Computed values

MACE-MPA-0 (machine-learned potential) predicts that the barium lutetium oxide Ba2Lu2O5 [P4/mmm] (at 8 GPa) has an average volume per atom of 16.3 Å3/atom.
optB88-vdW predicts that ordered CsAgCdTe1.5Se0.5 [C2] has an average volume per atom of 33.5 Å3/atom.
PBEsol gives InAl2N3 [Imm2] an average volume per atom of 11.9 Å3/atom.
SevenNet-0 (machine-learned potential) predicts that intermetallic CoNiCuAl3 [P3m1] (-1.6% biaxial strain in the (11-20) plane) has an average volume per atom of 12.1 Å3/atom.